Crystal  Space group  System  Theory  Remark  Result
Ta3W2Mo3  Pmmm  ε_biax = +2% in the (001) plane  LDA  -  electronic DOS in a window of about ±0.2 eV centered on the Fermi energy 0.528 states/eV per atom
Ba4Zn2PNAs2  Pm  ε_biax = -1.5% in the (001) plane  PBEsol  -  volume 27.3 A^3/atom
Al5InNP3As2  Pm  -  PBEsol  -  Hill-averaged shear modulus GH 40.70 GPa; Young's modulus E in the Hill approximation 104.9 GPa; Poisson's ratio νH in the Hill approximation 0.288; empirically predicted hardness HV 6.146 GPa; polycrystalline longitudinal sound velocity 6.258 km/s; transverse sound velocity vt of the polycrystalline aggregate 3.412 km/s
Ga2Al3N4P  I-4m2  -  PBEsol  -  volume 12.2 A^3/atom
PtCo4Ni3  Pmm2  +1% biaxial strain in the (010) plane  HISS  doubtful: the cells may be in different spin or electronic states, so their differences needn't come from the stated change  magnetic moment per atom 1.35 μB/atom
ordered Mg0.5Zn0.5O  R-3m  -  rigid-ion Morse (force field)  -  E − E(Cm) -95.47 meV/atom
Sr2CuInO3S  P4/nmm  -  MACE-MPA-0 (machine-learned potential)  -  softest optical mode frequency at q = 0 (negative if unstable) -69.89 cm^-1
TaHfW2  Fm-3m  -  SCAN  doubtful: it includes the strain energy of another functional's geometry  ΔHf 0.08 eV atom⁻¹
CsSrCO3F  P-6m2  -  TASK  doubtful  directionally averaged hole effective mass (harmonic mean) 2.479 m0
C6H6INO  P21  at 1.5 GPa  PET-OMAD-S+D3(BJ) (machine-learned potential)  -  volume 9.6 A^3/atom
VCu  Pm-3m  -  r2SCAN+rVV10  -  ΔHf 0.29 eV atom⁻¹
HfRuCl6  P-31m  -  r²SCAN  doubtful  electron effective mass m* 1.93 m0
Ag5FCl4  I4/mmm  -  PBEsol  -  volume 20.4 A^3/atom
TaAs  Fm-3m  -  PBEsol  -  stiffness matrix element C44 11.31 GPa; Poisson's ratio νH in the Hill approximation 0.372
Ag4NpO5  I4/m  -  PBEsol  -  electronic DOS in a window of about ±0.2 eV centered on the Fermi energy 0.233 states/eV per atom; Hill-averaged shear modulus GH 25.25 GPa; Young's modulus E in the Hill approximation 69.40 GPa; stiffness matrix element C11 107.0 GPa; stiffness matrix element C12 58.13 GPa; stiffness matrix element C13 83.66 GPa
NbMo2Pt2Ga6  Cm  -  HSE06  -  electronic DOS in a window of about ±0.4 eV centered on the Fermi energy 0.333 states/eV per atom
LiNbS2  P-6m2  -  PET-OMat-S (machine-learned potential)  -  bulk modulus K 81 GPa
Fe2NiB  Pnma  -  PBEsol  -  distance from B to its farthest first-shell neighbor 2.223 Å
Mn2Cl2BrI  Cm  ↑↑ spin arrangement  LDA  -  magnetic moment per atom 1.67 μB/atom
Y2TiCu6  P6/mmm  -  HSE06  doubtful: it includes the strain energy of another functional's geometry  ΔHf -0.03 eV atom⁻¹
ZrO2  P4_2/nmc  sheared by +0.75% between the [001] and [110] axes  PBEsol  -  strain energy 0.060 meV/atom; shear stress component 0.254 GPa
Hf3AuN  Pm-3m  -  PET-OMat-S (machine-learned potential)  -  softest optical mode frequency at q = 0 (negative if unstable) 77.42 cm^-1
TiRh2Al5  Cm  uniaxially strained by -0.8% along [001]  LDA  -  electronic DOS in a window of about ±0.2 eV centered on the Fermi energy 0.529 states/eV per atom
CoIrPt4Al8  C2/m  ε_biax = -0.8% in the (010) plane  HSE06  -  calculated band gap 0.00 eV